DFT (PBE) predicts that tetragonal Hf2NbC2N (space group I4mm) has an average volume per atom of 12 Å^3/atom.
PET-OMat-S (machine-learned potential) gives tetragonal MnFePdCo (space group P4mm) an average volume per atom of 13 Å^3/atom.